Simulation summary

We ran HSE06 on a nearest-neighbor In_Hf–Nb_Hf pair in monoclinic HfO₂ [P2₁/c] (net spin 1 μB at charge +1 and 0 μB at charge 0) (remark: the host also self-traps holes; such energies were too low in their lab check) and found that its vertical photoionization energy (hole release from charge +1) is 1.66 eV.
We ran BEEF-vdW on rev-vdW-DF2 geometries on an ordered monolayer of the carboxylic acid C9H18O2 (R-COOH → RCOO* + H*, R = octyl, H* on a surface anion) on pristine (110) surface of rutile GeO₂ (4.2 molecules per nm², 3 per cell) (remark: this kind of calculation missed its lab check; sensitive to the slab's thickness; such changes were mostly too negative; protons moved, so the layer isn't quite the equation's product) and found that its change in work function on coating (the step in the vacuum level, with no band bending) is -2.43 eV.